| crystal | space group | system | functional | mean distance to the nearest neighbour [Å] | shortest distance from Zn to its first shell of neighbours [Å] | longest distance from Zn to its first shell of neighbours [Å] |
|---|---|---|---|---|---|---|
| SrPt₂Zn₃ | P6/mmm, #191 | strained +1.12% in shear between [112̄0] and [11̄00] | r2SCAN meta-GGA | 2.700 | 2.598 | 2.800 |